DFT results

Calculations on tetragonal RuNi3Al4 (space group P4/mmm) with r²SCAN yield a formation enthalpy of -0.72 eV/atom. Calculations on monoclinic Sr2V3O8 (space group C2/m) with MACE-MPA-0 (machine-learned potential) (remark: without LO-TO splitting) yield a maximum zone-center phonon frequency (no LO-TO splitting) of 665 cm-1. With r²SCAN, we obtain for cubic Hf2CrMn (space group Fm-3m) a magnetization M of 0.70 μ_B/atom. With GGA-PBEsol, we obtain for hexagonal Sc3P2Bi (space group P6_3/mmc) a formation enthalpy of -1.31 eV/atom. Calculations on rhombohedral Zr3MoSe6 (space group R-3) with PBEsol+DMFT yield a largest local d moment surviving at long times in the paramagnet of 1.449 Bohr magnetons and a largest instantaneous d-electron local moment of 2.137 Bohr magnetons. With r2SCAN+rVV10, we obtain for monoclinic Ta4ReTe10 (space group Cm) (biaxially strained by +2% in the (001) plane) a longest center-to-vertex distance in the Re coordination polyhedron of 2.737 Å and a strain perpendicular to the (001) plane of -1.115 %. With GGA-PBEsol, we obtain for tetragonal MgPdRuGe2 (space group I-4m2) a density of electronic states g(E) within roughly 0.2 eV on either side of the Fermi level of 0.449 states/eV per atom. Calculations on HfSn2SSe5 (space group P3m1) with r2SCAN+rVV10 yield a calculated smallest direct gap of 1.240 eV. Calculations on rhombohedral RbSmO2 (space group R-3m) (uniaxially strained by +0.75% along [0001]) with GGA-PBEsol yield a density of electronic states g(E) within roughly 0.2 eV on either side of the Fermi level of 1.610 states/eV per atom, a ⟨vF⟩ of 0.528 10⁵ m/s, a DOS spin polarization near EF of 100 %, a maximum site-projected spin moment of 5.034 Bohr magnetons, an energy relative to the unstrained structure of 0.272 meV atom⁻¹ and a uniaxial stress σ (positive in tension) of 0.865 GPa. Calculations on monoclinic W3Ta2NbAl2 (space group Pm) with r²SCAN yield a calculated energy band gap of 0.00 eV. Calculations on AgSn2Se3 (space group C2/m) (C2/m order) with r²SCAN yield a formation enthalpy of -0.34 eV/atom. Calculations on beta-ditantalum nitride (biaxially strained by -1.5% in the (0001) plane) with r²SCAN yield a density of electronic states g(E) within roughly 0.2 eV on either side of the Fermi level of 0.326 states/eV per atom and an average in-plane stress (tensile positive) of -7.339 GPa.